Simulation summary

DD-RSH-CAM gives Cs₂Tl₃I₂Br₃ (C2/m) a calculated Eg^dir of 4.733 eV.

DFT (r2SCAN) predicts that O3-NaScO₂ (+4.5% shear strain between [0001] and [1-100]) has a median photon energy hν for optical transitions of 8.743 eV, a strain energy of 4.324 meV atom⁻¹ and a shearing stress of 2.734 GPa.

MACE-MPA-0 (machine-learned potential) gives Sr₄CrFeO₆ (C2/m) (-0.8% uniaxial strain along [001]) a volume of 16 Å³ per atom.

ωB97X gives C₂₂Cl₁₄ (C2/m) a calculated energy band gap of 6.7 eV.